{"formula": "Cu2MgIn2S5", "sg": "Cm", "xc": "HSE06 with independent particles", "electronic permittivity by independent particles on HSE06's bands": 5.59, "absorption coefficient at 248 nm on HSE06's bands [per μm]": 35.65}